DFT-HSE06 run on wurtzite AlN (P63mc), Mn on Al's site, in its lowest form at each charge (remark: not checked against measurements) finished: ε(0/-1) − E_VBM at ΔV/V = -1.5% (hydrostatic) = 2.384 eV, ε(0/-1) − E_VBM at ΔV/V = +1.5% (hydrostatic) = 2.247 eV, (0/-1) charge transition level above the VBM at -2% biaxial strain in the (001) plane = 2.486 eV, (0/-1) charge transition level above the VBM at +2% biaxial strain in the (001) plane = 2.129 eV, CTL (0/-1) from the valence band edge at -1% strain, [100] uniaxial loading, most favourable orientation = 2.352 eV, CTL (0/-1) from the valence band edge at +1% strain, [100] uniaxial loading, most favourable orientation = 2.282 eV